Computed values

## Ga2AlPAs2 (P3m1), (11-20) surface, 7.9 Å film
HSE06@PBE results
ionization energy: 5.61 eV